{"compound": "amorphous SiO2 surface with an OH density of 4.1 nm⁻²", "system": "reaction O-H* + MoCp2H2 → O-MoH(C5H5)2* + H2 (MoCp2H2 = bis(cyclopentadienyl)dihydridomolybdenum) at a full inhibitor layer of (dimethylamino)trimethylsilane (bound by SiMe3(NMe2) + H* → SiC3H9* + C2H7N; 2.8 per nm²), less one molecule per cell,, A = 1.45 nm² per cell", "method": "r2SCAN+rVV10", "remark": "not checked against measurements; one patch of a glass that a learned potential made; the slab has a lower form", "energy change of reaction from isolated reactants to adsorbed products [eV]": 0.08, "reaction energy from the separated reactants to the separated products [eV]": 0.00}
{"compound": "amorphous TiO2 surface with an OH density of 4.1 nm⁻²", "system": "reaction [C4H9O3P]H* + MoCl5 → [C4H9O3P]MoCl4* + HCl at a full inhibitor layer of butylphosphonic acid (bound by BuPO3H2 + OH* → PC4H10O3* + H2O; 3.4 per nm²), A = 1.46 nm² per cell", "method": "HSE06-D3(BJ)//r2SCAN+rVV10", "remark": "not checked against measurements; one patch of a glass that a learned potential made", "reaction energy from the separated reactants to the separated products [eV]": 0.19}